orthorhombic Ti$_{3}$Sn(0 4 1); r²SCAN; surface energy: 1.64 J/m2
potassium zinc tin telluride K$_{2}$ZnSnTe$_{4}$ in I-42m, (1 1 0) surface; r²SCAN+rVV10 (remark: may be polar); surface energy: 0.67 J/m2
Zr$_{3}$Ta$_{2}$Ga$_{3}$ intermetallic in P6$_{3}$/mcm, (11-22) surface; r²SCAN; surface energy: 2.20 J/m2
Cu$_{2}$ZnSnTe$_{2}$Se$_{2}$(1 1 -1) in C2; r²SCAN+rVV10; surface energy: 0.51 J/m2
zirconium gallium carbide Zr$_{5}$Ga$_{2}$C$_{3}$ in R-3m, (10-11) surface; r²SCAN+rVV10; surface energy: 2.29 J/m2
Mn$_{4}$Fe$_{3}$Al intermetallic in Pmmm, (1 0 0) surface; r²SCAN; surface energy: 1.92 J/m2
Fe13Ge2 in P-1, (010) surface; r²SCAN; surface energy: 1.99 J/m2
palladium boride Pd$_{4}$B in C2/c, (2 4 -1) surface; r²SCAN; surface energy: 1.55 J/m2